Calculated properties

orthorhombic KVO2(SO4) [P212121]
functional: r²SCAN
O 2p electron count per atom (filled states): 4.8
O 2p-band center vs. VBM (occupied states): -2.50 eV

tetragonal Hf2MoFe5B2 [P4/mbm]
functional: r²SCAN
B 2p electron count per atom (filled states): 2.7
E_F-referenced center of mass of the occupied B 2p partial DOS: -3.95 eV

CsAs2Se4 [P-1]
functional: r2SCAN+rVV10
Cs 5p electron count per atom (filled states): 6.0
Cs 5p-band center vs. VBM (occupied states): -8.16 eV
As 4s electron count per atom (filled states): 1.9
As 4s-band center vs. VBM (occupied states): -10.26 eV
As 4p electron count per atom (filled states): 2.8
Se 4p electron count per atom (filled states): 4.4

triclinic GaPO3S [P1]
functional: r²SCAN
O 2p electron count per atom (filled states): 4.9
O 2p-band center vs. VBM (occupied states): -3.66 eV
S 3p electron count per atom (filled states): 4.5
S 3p-band center vs. VBM (occupied states): -1.53 eV

orthorhombic ordered Ba1.5Ca0.5Si [Ibam]
functional: r²SCAN
Ba 5p electron count per atom (filled states): 6.0
Ba 5p-band center vs. VBM (occupied states): -14.14 eV
Si 3p electron count per atom (filled states): 4.4
Si 3p-band center vs. VBM (occupied states): -1.02 eV

monoclinic Mg3CuIn [C2/m]
functional: r²SCAN
Cu 3d electron count per atom (filled states): 9.8
E_F-referenced center of mass of the occupied Cu 3d partial DOS: -3.42 eV
In 5s electron count per atom (filled states): 1.5
E_F-referenced center of mass of the occupied In 5s partial DOS: -5.88 eV
In 5p electron count per atom (filled states): 3.4
E_F-referenced center of mass of the occupied In 5p partial DOS: -2.62 eV

orthorhombic Cs2UF8 [Imm2]
functional: r²SCAN
Cs 5p electron count per atom (filled states): 5.9
Cs 5p-band center vs. VBM (occupied states): -4.03 eV
U 6d electron count per atom (filled states): 1.3
U 6d-band center vs. VBM (occupied states): -2.66 eV
U 5f electron count per atom (filled states): 2.2
U 5f-band center vs. VBM (occupied states): -1.72 eV

monoclinic SrAu11Sn [C2/m]
functional: r²SCAN
Au 5d electron count per atom (filled states): 9.8
E_F-referenced center of mass of the occupied Au 5d partial DOS: -4.45 eV
Sn 5s electron count per atom (filled states): 1.6
E_F-referenced center of mass of the occupied Sn 5s partial DOS: -8.12 eV
Sn 5p electron count per atom (filled states): 3.0
E_F-referenced center of mass of the occupied Sn 5p partial DOS: -4.21 eV

tetragonal Sr2Pd4PtSb3 [P-4m2]
functional: r²SCAN
Pd 4d electron count per atom (filled states): 9.4
E_F-referenced center of mass of the occupied Pd 4d partial DOS: -3.22 eV
Pt 5d electron count per atom (filled states): 9.3
E_F-referenced center of mass of the occupied Pt 5d partial DOS: -2.36 eV
Sb 5s electron count per atom (filled states): 1.6
E_F-referenced center of mass of the occupied Sb 5s partial DOS: -9.87 eV

ZrPd8Ga2 [C2/m]
functional: r²SCAN
Ga 4p electron count per atom (filled states): 2.1
E_F-referenced center of mass of the occupied Ga 4p partial DOS: -3.79 eV

K2BaPu3O12 [P-1]
functional: r2SCAN+U
K 3p electron count per atom (filled states): 6.0
K 3p-band center vs. VBM (occupied states): -12.04 eV
Ba 5p electron count per atom (filled states): 5.9
Ba 5p-band center vs. VBM (occupied states): -10.79 eV
Pu 6d electron count per atom (filled states): 1.6
Pu 6d-band center vs. VBM (occupied states): -3.48 eV

monoclinic CHN5O3 [Cc]
functional: r2SCAN+rVV10
C 2p electron count per atom (filled states): 2.1
C 2p-band center vs. VBM (occupied states): -5.16 eV
H 1s electron count per atom (filled states): 0.4
H 1s-band center vs. VBM (occupied states): -7.69 eV
N 2p electron count per atom (filled states): 2.8
N 2p-band center vs. VBM (occupied states): -4.51 eV

tetragonal MgIn6Ga [P4/mmm]
functional: r²SCAN
In 5s electron count per atom (filled states): 1.3
E_F-referenced center of mass of the occupied In 5s partial DOS: -4.77 eV
In 5p electron count per atom (filled states): 1.9
E_F-referenced center of mass of the occupied In 5p partial DOS: -3.61 eV
Ga 4s electron count per atom (filled states): 1.5
E_F-referenced center of mass of the occupied Ga 4s partial DOS: -4.81 eV

monoclinic CuIrF6 [C2/c]
functional: r2SCAN+U
Cu 3d electron count per atom (filled states): 9.1
Cu 3d-band center vs. VBM (occupied states): -4.11 eV
Ir 5d electron count per atom (filled states): 6.4
Ir 5d-band center vs. VBM (occupied states): -3.24 eV
F 2p electron count per atom (filled states): 5.6
F 2p-band center vs. VBM (occupied states): -4.72 eV

tetragonal Sr2Mn3Sb2O2 [I4/mmm]
functional: r²SCAN
O 2p electron count per atom (filled states): 5.3
E_F-referenced center of mass of the occupied O 2p partial DOS: -4.60 eV

Sr3Bi2F [Pnma]
functional: r2SCAN+rVV10
Bi 6s electron count per atom (filled states): 1.8
E_F-referenced center of mass of the occupied Bi 6s partial DOS: -9.97 eV
Bi 6p electron count per atom (filled states): 4.7
E_F-referenced center of mass of the occupied Bi 6p partial DOS: -1.29 eV
F 2p electron count per atom (filled states): 5.8
E_F-referenced center of mass of the occupied F 2p partial DOS: -6.41 eV

pyrochlore Pb2Rh2O7
functional: r²SCAN
O 2p electron count per atom (filled states): 4.8
O 2p-band center vs. VBM (occupied states): -3.81 eV

tetragonal Gd2Ge2O7 [P41212]
functional: r²SCAN
Gd 5d electron count per atom (filled states): 1.1
Gd 5d-band center vs. VBM (occupied states): -2.32 eV
Gd 4f electron count per atom (filled states): 7.1
Gd 4f-band center vs. VBM (occupied states): -1.81 eV
Ge 4s electron count per atom (filled states): 0.6
Ge 4s-band center vs. VBM (occupied states): -6.62 eV

tetragonal Rh2VGe [I4/mmm]
functional: r²SCAN
Rh 4d electron count per atom (filled states): 8.3
E_F-referenced center of mass of the occupied Rh 4d partial DOS: -3.19 eV
V 3d electron count per atom (filled states): 3.8
E_F-referenced center of mass of the occupied V 3d partial DOS: -2.13 eV
Ge 4s electron count per atom (filled states): 1.4
E_F-referenced center of mass of the occupied Ge 4s partial DOS: -9.91 eV

orthorhombic VRuRhPt [Pmmm]
functional: r²SCAN
V 3d electron count per atom (filled states): 3.8
E_F-referenced center of mass of the occupied V 3d partial DOS: -2.45 eV
Ru 4d electron count per atom (filled states): 7.3
E_F-referenced center of mass of the occupied Ru 4d partial DOS: -2.82 eV
Rh 4d electron count per atom (filled states): 8.2
E_F-referenced center of mass of the occupied Rh 4d partial DOS: -3.28 eV

orthorhombic ZrIrCu [Cmcm]
functional: r²SCAN
Zr 4d electron count per atom (filled states): 3.0
E_F-referenced center of mass of the occupied Zr 4d partial DOS: -2.65 eV
Ir 5d electron count per atom (filled states): 8.1
E_F-referenced center of mass of the occupied Ir 5d partial DOS: -2.96 eV
Cu 3d electron count per atom (filled states): 9.7
E_F-referenced center of mass of the occupied Cu 3d partial DOS: -2.94 eV

triclinic Cu2ZnIrO6 [P1]
functional: r2SCAN+U
O 2p electron count per atom (filled states): 5.0
O 2p-band center vs. VBM (occupied states): -3.65 eV

triclinic C12H16Cd5Cl2N28O2 [P-1]
functional: r2SCAN+rVV10
Cd 4d electron count per atom (filled states): 10
Cd 4d-band center vs. VBM (occupied states): -6.80 eV
C 2p electron count per atom (filled states): 2.7
C 2p-band center vs. VBM (occupied states): -5.39 eV
O 2p electron count per atom (filled states): 4.5
O 2p-band center vs. VBM (occupied states): -4.00 eV

monoclinic LiLa2AsO6 [C2/m]
functional: r²SCAN
As 4p electron count per atom (filled states): 1.1
As 4p-band center vs. VBM (occupied states): -4.95 eV
O 2p electron count per atom (filled states): 4.9
O 2p-band center vs. VBM (occupied states): -2.02 eV

Ca5La [P4/mmm]
functional: r²SCAN
La 5d electron count per atom (filled states): 2.7
E_F-referenced center of mass of the occupied La 5d partial DOS: -0.73 eV
La 4f electron count per atom (filled states): 0.1
E_F-referenced center of mass of the occupied La 4f partial DOS: -0.39 eV

orthorhombic BaAl2Se4 [Cccm]
functional: r2SCAN+rVV10
Ba 5p electron count per atom (filled states): 6.0
Ba 5p-band center vs. VBM (occupied states): -11.99 eV
Al 3p electron count per atom (filled states): 1.7
Se 4p electron count per atom (filled states): 4.8
Se 4p-band center vs. VBM (occupied states): -1.58 eV

monoclinic Ag2HgSnTeS3 [Cm]
functional: r2SCAN+rVV10
Sn 5p electron count per atom (filled states): 2.0
Te 5s electron count per atom (filled states): 1.8
Te 5s-band center vs. VBM (occupied states): -11.29 eV
Te 5p electron count per atom (filled states): 4.6
Te 5p-band center vs. VBM (occupied states): -2.57 eV
S 3p electron count per atom (filled states): 4.8

triclinic C9H20ClO3PV [P-1]
functional: r2SCAN+rVV10
V 3d electron count per atom (filled states): 3.1
V 3d-band center vs. VBM (occupied states): -3.17 eV
H 1s electron count per atom (filled states): 0.6
H 1s-band center vs. VBM (occupied states): -5.39 eV
C 2p electron count per atom (filled states): 3.1
C 2p-band center vs. VBM (occupied states): -5.42 eV

orthorhombic BiSeBr [Pnma]
functional: r2SCAN+rVV10
Bi 6s electron count per atom (filled states): 1.9
Bi 6s-band center vs. VBM (occupied states): -9.86 eV
Bi 6p electron count per atom (filled states): 2.2
Se 4p electron count per atom (filled states): 4.4
Se 4p-band center vs. VBM (occupied states): -1.84 eV
Br 4p electron count per atom (filled states): 5.4

orthorhombic Ba2Pd5As3 [Ibam]
functional: r²SCAN
Ba 5p electron count per atom (filled states): 6.0
E_F-referenced center of mass of the occupied Ba 5p partial DOS: -13.23 eV
Pd 4d electron count per atom (filled states): 9.4
E_F-referenced center of mass of the occupied Pd 4d partial DOS: -2.92 eV
As 4s electron count per atom (filled states): 1.7
E_F-referenced center of mass of the occupied As 4s partial DOS: -11.17 eV

Mg2IrGa [P63/mmc]
functional: r²SCAN
Ir 5d electron count per atom (filled states): 8.5
E_F-referenced center of mass of the occupied Ir 5d partial DOS: -2.61 eV
Ga 4s electron count per atom (filled states): 1.4
E_F-referenced center of mass of the occupied Ga 4s partial DOS: -6.84 eV
Ga 4p electron count per atom (filled states): 2.8
E_F-referenced center of mass of the occupied Ga 4p partial DOS: -3.26 eV

Ag2S2O7 [P-1]
functional: r²SCAN
Ag 4d electron count per atom (filled states): 9.9
Ag 4d-band center vs. VBM (occupied states): -1.08 eV
S 3p electron count per atom (filled states): 1.1
S 3p-band center vs. VBM (occupied states): -7.04 eV
O 2p electron count per atom (filled states): 4.7
O 2p-band center vs. VBM (occupied states): -4.28 eV